First-principles data

At the HSE06 level, AgGa3As2S2 (P-4m2) shows a computed min. direct gap of 1.18 eV, a bandgap calculated with spin–orbit coupling (SOC) of 1.12 eV, a ρ_calc of 4.91 g/cc and a decomposition energy (negative if stable) of 35 meV per atom.

According to HSE06, IrTaSi (#216) has a computed min. direct gap of 2.24 eV.

According to HSEsol, Be2MgO3 (#44) has a computed min. direct gap of 6.87 eV, a ρ_calc of 3.08 g/cc and a decomposition energy (negative if stable) of 138 meV per atom.

According to HSE06, GaScLi6N4 (#199) has a computed min. direct gap of 3.71 eV.